First-principles data

With r2SCAN+rVV10, we obtain for a MgBe₂Te₃(100) slab [Cmc2₁] a specific surface energy of 0.44 J m⁻².
With DFT (r2SCAN), we obtain for an Au₂InGa₂(0001) slab [P6₃/mmc] a specific surface energy of 0.80 J m⁻².
Calculations on a La₆As₅Te(101̄) slab [C2/m] with r2SCAN+rVV10 yield a specific surface energy of 0.75 J m⁻².
Calculations on HgPdP₂O₇ [C2/c] with DFT (r2SCAN) yield a density ρ of 5.23 g/cm3, a formation energy ΔEcp relative to the most competing phases of -5 meV/atom and a cohesion energy of 4.50 eV atom⁻¹.
Calculations on Li₄As₂O₇ [P1̄] with DD-r2SCANH with spin-orbit coupling yield a DD-r²SCANH direct–fundamental gap difference Eg,dir − Eg of 0.05 eV.
Calculations on diamond-cubic Ge [Fd-3m] with derived from HSE06, and from the study of doping limits (r2SCAN, against HSE06's band edges) yield an energy difference between the n-type and p-type doping limits of 2.87 eV.
Calculations on LuNi2 Laves phase [Fd-3m] with DFT (r2SCAN) yield a ΔEf of -0.46 eV atom⁻¹.
Calculations on a Zr₆As₂O(310) slab [C2/m] with DFT-PBEsol yield a specific surface energy of 1.58 J m⁻².
With band alignment in G0W0 (on r2SCAN's bands), we obtain for the (100) surface of Rb3SbSe3 [P213] (remark: about 0.7 eV less on a face of like energy) a G0W0 driving force for photocatalytic hydrogen evolution at pH 7 of 2.80 eV.
With DFT (r2SCAN), we obtain for interstitial Ar in Zr3SiO8 [I-42m] (remark: with one O atom pushed out of its site, with the framework broken) an Ar–host binding energy for a single guest atom of -6.48 eV.
Calculations on Nb₂PdSn [Immm] with DFT (r2SCAN) yield a Wulff shape elongation of 1.07, an ECS flatness of 1.04, an area-weighted mean surface energy from the Wulff construction of 1.70 J m⁻², a 5 nm particle formation energy of -0.070 eV atom⁻¹ and a degree of sphericity of the equilibrium crystal habit of 0.91.
With DFT (r2SCAN), we obtain for TmNiIr [Imma] an incompressibility of 182 GPa.
Calculations on Hf₂CuGa₃ [R3̄m] with DFT (r2SCAN) yield a mean atomic volume of 16.0 A^3/atom.
With r2SCAN+rVV10, we obtain for Bi7IrAs8S24 [P1] an incompressibility of 39 GPa.
With DFT (r2SCAN), we obtain for Fe₄Ni [I4/m] a maximum on-site magnetic moment of 2.88 μB, a saturation magnetization of 2.40 T, a Fermi-level spin polarization magnitude of 56 % and a magnetic energy difference ΔE = E_other − EFM (lowest-energy other order) of 198 meV per magnetic atom. Measurements on Fe0.8Ni0.2 (alloy) find a saturation moment per atom of 2.22 μB.
Calculations on the (001) surface of LaRuGe [P4/nmm] with r2SCAN+rVV10 yield a workfunction of 2.37 eV.
Calculations on CaBi2O5 [Pbca] with HSE06 with spin-orbit coupling yield a HSE06 direct–fundamental gap difference including SOC of 0.00 eV and a HSE06 energy gap without minus with spin-orbit interaction of -0.02 eV.
With DFT (r2SCAN), we obtain for tetragonal Nb₅Ge₃ a lowest antisite pair formation energy of 3.65 eV.
With the study of a defect in DD-RSH-CAM (in r2SCAN+rVV10's lattice), we obtain for a V(As) center in ordered InAs₀.₇₅P₀.₂₅ [Pmm2] a depth of the defect donor level below the conduction band edge (DD-RSH-CAM functional) of 0.01 eV.
With DFT-PBEsol, we obtain for GaTi3N2 [P63/mmc] a magnetic moment per atom of 0.00 μB per atom.
With r2SCAN+rVV10, we obtain for a NdAg₃Te₃(0001) slab [R3̄] a specific surface energy of 0.53 J m⁻².
With DFT (r2SCAN), we obtain for Cu₂SnSeS₂ [Cmc2₁] a magnetic moment per atom of 0.00 μB per atom.
Calculations on a Fᵢ center in In₆WO₁₂ [R3̄] with the study of a defect in HSE06 (with r2SCAN's lattice and size correction) yield a depth of the defect donor level from the conduction band edge (HSE06 hybrid functional) of 1.87 eV, an acceptor transition level of the defect above the valence band maximum (HSE06) of 1.89 eV and an ionisation energy of the defect's deepest level with respect to the nearer band edge (HSE06) of 1.87 eV.
Calculations on Ca35PdN12Te18 [P1] with DFT (r2SCAN) yield a shear modulus of 32 GPa and an E-modulus of 80 GPa.
With r2SCAN+U, we obtain for a neutral O vacancy in Ba5SrLa2Fe4O15 [Cc] a change in total supercell magnetisation on introducing a vacancy of 0.00 μB.
With r2SCAN+rVV10, with faces that a learned potential relaxed and DFT didn't, we obtain for Y₂Zn₁₅Ga₂ [R3̄m] an energy of formation of a 5 nm nanocrystal based on surface slabs optimised with an ML potential instead of DFT of -0.131 eV atom⁻¹.
With DFT (r2SCAN), we obtain for TiSi [Fm-3m] (no spin) a calculated energy gap of 0.00 eV. When TiSi (Pnma) is measured, the band gap is 0 eV (metallic, no gap).
With r2SCAN+rVV10, we obtain for a 1T-SnSe₂(0001) slab a specific surface energy of 0.14 J m⁻².
With r2SCAN+rVV10, we obtain for AgBi₂Te₄ [R3̄m] a shear modulus of 9 GPa and an E-modulus of 24 GPa.
Calculations on ordered In₀.₇₅Ga₀.₂₅P [I4̄2m] with DFT (r2SCAN) yield a mean atomic volume of 24.2 A^3/atom.
Calculations on AgBS2 [I-42d] with DFT (r2SCAN) yield a density ρ of 4.70 g/cm3, a formation energy ΔEcp relative to the most competing phases of 44 meV/atom and a cohesion energy of 4.07 eV atom⁻¹.
With r2SCAN+rVV10, we obtain for the (110) surface of Ga2GeSe [I-42d] an EA (semi-local DFT) of 4.08 eV and an ionization potential (semilocal DFT) of 5.08 eV.